First-principles data

According to EAM (force field), the Co-Ni-Cu compound CoNiCu3 (No. 42) (Fmm2-type ordering) has a shear modulus (Hill average) of 59.83 GPa, a Young's modulus (Hill average) of 156.6 GPa, a highest zone-centre vibration of the computed cell of 289.0 cm⁻¹, an energy relative to the I4mm order of 0.023 meV/atom, a Poisson's ratio (Hill average) of 0.308 and a longitudinal speed of sound in a polycrystal of 4.930 km/s. According to PET-OMAD-S (machine-learned potential), the Mg-La-Zn-Al compound MgLa2Zn3Al4 (No. 115) has a shear modulus (Hill average) of 35.00 GPa, a Young's modulus (Hill average) of 89.06 GPa, an elastic constant C11 of 97.06 GPa, an elastic constant C12 of 48.17 GPa, an elastic constant C13 of 48.64 GPa and an elastic constant C33 of 101.8 GPa. At the PET-OMat-S (machine-learned potential) level, Ca2NiI (calcium nickel iodide) (No. 11) shows a shear modulus (Hill average) of 15.36 GPa, a Young's modulus (Hill average) of 38.62 GPa, a Poisson's ratio (Hill average) of 0.257, a longitudinal speed of sound in a polycrystal of 3.479 km/s, a transverse speed of sound in a polycrystal of 1.989 km/s and an elastic Debye temperature of 215.6 K. At the r²SCAN level, the Li-Zr-Rh-Pb compound LiZrRhPb (No. 216) shows a shear modulus (Hill average) of 57.11 GPa, a Young's modulus (Hill average) of 148.6 GPa, an elastic constant C11 of 175.4 GPa, an elastic constant C12 of 98.76 GPa and an elastic constant C44 of 74.60 GPa. At the rev-vdW-DF2 level, Zn2Al2S2Se3 (No. 164) shows a shear modulus (Hill average) of 22.49 GPa, a Young's modulus (Hill average) of 57.28 GPa, an elastic constant C11 of 104.2 GPa, an elastic constant C12 of 37.84 GPa and an elastic constant C13 of 15.40 GPa. According to GGA-PBEsol, the K-Li-Tl-Bi compound KLiTlBi (No. 160) has a shear modulus (Hill average) of 8.33 GPa, a Young's modulus (Hill average) of 21.45 GPa, an elastic constant C11 of 35.74 GPa, an elastic constant C12 of 14.24 GPa, an elastic constant C13 of 11.39 GPa and an elastic constant C33 of 17.49 GPa. At the MACE-MPA-0 (machine-learned potential) level, the Lu-Pd-Ni compound Lu3PdNi2 (No. 123) shows a shear modulus (Hill average) of 36.13 GPa, a Young's modulus (Hill average) of 96.05 GPa, an elastic constant C11 of 152.8 GPa, an elastic constant C12 of 62.64 GPa, an elastic constant C13 of 66.08 GPa and an elastic constant C33 of 148.8 GPa. According to PET-MAD-S 1.6 (machine-learned potential), Mg5CdS2Se4 (No. 1) has a shear modulus (Hill average) of 18.24 GPa, a Young's modulus (Hill average) of 48.89 GPa, a Poisson's ratio (Hill average) of 0.340, a longitudinal speed of sound in a polycrystal of 4.754 km/s, a transverse speed of sound in a polycrystal of 2.339 km/s and an elastic Debye temperature of 265.7 K. At the LDA level, TiS2 (P63mc) shows a shear modulus (Hill average) of 29.53 GPa, a Young's modulus (Hill average) of 74.23 GPa, an elastic constant C11 of 160.6 GPa, an elastic constant C12 of 32.84 GPa, an elastic constant C13 of 15.90 GPa and an elastic constant C33 of 61.21 GPa. According to GGA-PBEsol, the Li-Nb-Rh-Al compound LiNbRhAl (No. 216) has a shear modulus (Hill average) of 90.18 GPa, a Young's modulus (Hill average) of 228.3 GPa, an elastic constant C11 of 239.0 GPa, an elastic constant C12 of 124.0 GPa, an elastic constant C44 of 121.9 GPa and a Poisson's ratio (Hill average) of 0.266. According to SevenNet-0 (machine-learned potential), ZnAl4Sb4S (No. 160) has a shear modulus (Hill average) of 17.54 GPa, a Young's modulus (Hill average) of 46.91 GPa, an elastic constant C11 of 73.44 GPa, an elastic constant C12 of 37.88 GPa, an elastic constant C13 of 33.01 GPa and an elastic constant C33 of 77.20 GPa. At the PET-OMat-S (machine-learned potential) level, K2UF6 (P-62m) shows a shear modulus (Hill average) of 18.16 GPa, a Young's modulus (Hill average) of 48.03 GPa, an elastic constant C11 of 68.22 GPa, an elastic constant C12 of 34.96 GPa, an elastic constant C13 of 23.31 GPa and an elastic constant C33 of 109.6 GPa. According to r²SCAN, the W-Mo-Co-Al compound WMoCo8Al2 (No. 156) (remark: doubtful) has a shear modulus (Hill average) of 60.69 GPa, a Young's modulus (Hill average) of 164.9 GPa, an elastic constant C11 of 285.2 GPa, an elastic constant C12 of 160.4 GPa, an elastic constant C13 of 137.2 GPa and an elastic constant C33 of 308.9 GPa. According to EAM (force field), the Fe-Co compound FeCo3 (No. 194) has a shear modulus (Hill average) of 52.62 GPa, a Young's modulus (Hill average) of 143.2 GPa, an elastic constant C11 of 230.4 GPa, an elastic constant C12 of 161.3 GPa, an elastic constant C13 of 107.0 GPa and an elastic constant C33 of 334.3 GPa. According to SevenNet-0 (machine-learned potential), Pd4NiAgSn2 (Pmmm) has a shear modulus (Hill average) of 30.46 GPa, a Young's modulus (Hill average) of 85.02 GPa, a Poisson's ratio (Hill average) of 0.395, a longitudinal speed of sound in a polycrystal of 4.094 km/s, a transverse speed of sound in a polycrystal of 1.703 km/s and an elastic Debye temperature of 225.8 K. According to PET-OMat-S (machine-learned potential), HfTaSi (hafnium tantalum silicide) (No. 189) has a shear modulus (Hill average) of 81.50 GPa, a Young's modulus (Hill average) of 210.8 GPa, an elastic constant C11 of 280.5 GPa, an elastic constant C12 of 124.7 GPa, an elastic constant C13 of 126.3 GPa and an elastic constant C33 of 223.5 GPa. At the PET-MAD-S 1.6 (machine-learned potential) level, CaSnS3 (Cmcm) shows a shear modulus (Hill average) of 34.23 GPa, a Young's modulus (Hill average) of 87.54 GPa, a Poisson's ratio (Hill average) of 0.279, a longitudinal speed of sound in a polycrystal of 5.353 km/s, a transverse speed of sound in a polycrystal of 2.964 km/s and an elastic Debye temperature of 352.3 K. According to PET-MAD-S 1.6 (machine-learned potential), SrAg6F8 (strontium silver fluoride) (No. 148) has a shear modulus (Hill average) of 11.24 GPa, a Young's modulus (Hill average) of 31.81 GPa, an elastic constant C11 of 72.56 GPa, an elastic constant C12 of 54.37 GPa, an elastic constant C13 of 58.34 GPa and an elastic constant C33 of 76.63 GPa. At the GGA-PBEsol level, ZnGeN2 (zinc germanium dinitride) (No. 160) shows a shear modulus (Hill average) of 79.30 GPa, a Young's modulus (Hill average) of 205.3 GPa, an elastic constant C11 of 294.7 GPa, an elastic constant C12 of 120.9 GPa, an elastic constant C13 of 87.01 GPa and an elastic constant C33 of 318.0 GPa. According to GGA-PBEsol, Ge5S4Se (No. 87) has a shear modulus (Hill average) of 49.61 GPa, a Young's modulus (Hill average) of 120.5 GPa, an elastic constant C11 of 174.4 GPa, an elastic constant C12 of 29.68 GPa, an elastic constant C13 of 7.03 GPa and an elastic constant C33 of 196.5 GPa. At the PET-MAD-S 1.6 (machine-learned potential) level, InGa4AlSb6 (indium gallium aluminum antimonide) (No. 25) shows a shear modulus (Hill average) of 26.40 GPa, a Young's modulus (Hill average) of 66.81 GPa, a Poisson's ratio (Hill average) of 0.265, a Vickers hardness (empirical estimate) of 3.987 GPa, a longitudinal speed of sound in a polycrystal of 3.943 km/s and a transverse speed of sound in a polycrystal of 2.229 km/s. According to PET-OMat-S (machine-learned potential), the Ti-Ru-Ga compound Ti5Ru3Ga2 (No. 156) has a shear modulus (Hill average) of 29.37 GPa, a Young's modulus (Hill average) of 82.15 GPa, an elastic constant C11 of 197.4 GPa, an elastic constant C12 of 93.15 GPa, an elastic constant C13 of 94.18 GPa and an elastic constant C33 of 268.9 GPa. At the MACE-MPA-0 (machine-learned potential) level, Na2CdPbO4 (P2/m) shows a shear modulus (Hill average) of 37.28 GPa, a Young's modulus (Hill average) of 95.54 GPa, a Poisson's ratio (Hill average) of 0.281, a longitudinal speed of sound in a polycrystal of 4.348 km/s, a transverse speed of sound in a polycrystal of 2.398 km/s and an elastic Debye temperature of 332.1 K. According to MACE-MPA-0 (machine-learned potential), Rb2FeSe2O6 (No. 166) has a shear modulus (Hill average) of 16.58 GPa, a Young's modulus (Hill average) of 44.59 GPa, an elastic constant C11 of 85.72 GPa, an elastic constant C12 of 54.09 GPa, an elastic constant C13 of 23.17 GPa and an elastic constant C33 of 70.58 GPa.